First-principles data

formula  space group  system  method  result  experiment
tin lead sulfide (SnPb2S3)  Immm  ε_biax = +3% in the (001) plane  HSE06  theoretical smallest direct gap 0.392 eV  -
beta-GaN  -  -  PBE  theoretical band gap 1.5 eV  band gap 3.23 eV (zincblende, 298 K)
SbTe4  P4/mcc  -  PBEsol  density 6.753 g/cm³; mean distance to the nearest neighbour 2.931 Å; lattice constant a 6.366 Å; lattice constant c 7.671 Å; mean distance from the Sb site to its 8 nearest neighbours 3.194 Å  -
yttrium gallium aluminum nitride (YGa2Al3N6)  Cm  -  HSE06+D3(BJ)-ATM  theoretical smallest direct gap 3.927 eV  -